{"formula": "CoNi2Al3", "sg": "P4/mmm", "case": "(110) surface, 8.0 Å film", "xc": "MEAM (force field)", "surface energy σ [J m⁻²]": 1.50}
{"formula": "Cd₂ZnSSe₂(100)", "sg": "I4̄m2", "case": "slab thickness = 8.4 Å", "xc": "LDA", "remark": "doubtful: it includes the strain energy of another functional's geometry", "surface energy σ [J m⁻²]": 0.47}